K₂Mg₂CuAgSe₄ in P-1, No. 2; HSE (remark: doubtful: it includes the strain energy of another functional's geometry); energy of mixing from KMgCuSe2 and KMgAgSe2 in the P2/c structure -0.066 meV/atom